First-principles data

- V_O near the Al2O3/Si(001) interface, depth 4.3 Å in a-Al2O3 from interface 1, top Si(001) face/Al2O3, site bound to 3 Al: HSE06 (remark: one site in one model) net spin moment (charge state +2) 0.00 μB, shortest distance across the vacancy, Al-Al (charge state +2) 3.41 Å
- reaction Ru(dmpd)2* → Ru(CH3C(CH)CHC(CH2)CH3)(dmpd)* + H* on Ru(0001) precovered with 7.5 NH per nm², 1.59 nm² cell, dmpd: 2,4-dimethylpentadienyl: harmonic transition-state theory on optB88-vdW//rev-vdW-DF2 (remark: the same calculation in rev-vdW-DF2 missed its lab check on clean surfaces' barriers; the barrier may be too high, as the path starts above the reactants' lowest state; may be too fast, as any rise to the separated fragments isn't counted) log10 of the forward rate constant in s⁻¹ (200 °C) 6.1, log10 of the forward rate constant in s⁻¹ (300 °C) 7.2, log10 of the forward rate constant in s⁻¹ (400 °C) 8.0, log10 of the reaction probability per collision from the gas (300 °C, if the layer doesn't block it) -6.2
- gas-phase reaction CH3CH2CH2N(CH3)CH3 → HN(CH3)2 + CH3CHCH2: PBE0-D3(BJ) (remark: not checked against measurements) reaction enthalpy at 298 K 84.7 kJ/mol, reaction entropy at 298 K and 1 bar 176 J/(mol K)
- gaseous Rh(NMe2)2⁺, singlet, cation of: bis(dimethylamido)rhodium: ωB97X-D3(BJ) (remark: a ground state's spin is unsure) Hirshfeld charge on the Rh atom 0.53 e, Hirshfeld charge on each dimethylamido ligand 0.23 e
- bare Mo(110), ordered monolayer of the sulfonic acid C18H38O3S (R-SO3H → RSO3* + ½ H2, R = octadecyl), 4.77 molecules per nm², 1 per cell: BEEF-vdW on rev-vdW-DF2 geometries (remark: not checked against measurements) reaction energy per molecule (from the uncoated surface and the gas, negative if favourable) -3.26 eV, work function of the uncoated surface 4.79 eV
- bare Co(0001) surface, C atom (bonded to 3 H and C) of intact adsorbed acetic acid, adsorbed at an areal density of 1.19/nm²: PBEsol ΔSCF on r²SCAN+rVV10 geometries (remark: not checked against measurements; the hole is probably overscreened in this small cell) core-level C 1s binding-energy shift (relative to C bonded to 3 H and C in gaseous AcOH, after adding the adsorbate-free surface's work function) -0.55 eV
- reduced-density amorphous InGaZnO4 (ρ = 5.24 g cm⁻³), Ga atom (bonded to 5 O; to 4 O without the defect; 2.52 Å from the defect) at an O vacancy (charge +2; the missing O was bonded to 2 Ga and 1 Zn; nearest metals Zn at 2.3 Å, Ga at 2.5 Å, Ga at 2.7 Å, In at 3.3 Å and Ga at 3.8 Å): HSE06 on r²SCAN geometries (remark: such values missed their lab check; a learned potential made the glass; includes a lasting rearrangement of the glass) quadrupole coupling C_Q of ⁷¹Ga 20.0 MHz
- gaseous trimethoxy(propyl)silane (Si(nPr)(OMe)3), C atom (bonded to 2 H, C and Si), isolated molecule: HSE06 ΔSCF on r²SCAN+rVV10 geometries core-level C 1s binding energy (from the vacuum level, calibrated to one measured line) 289.83 eV, core-level C 1s binding-energy shift (relative to C bonded to 4 H in gaseous CH4) -1.01 eV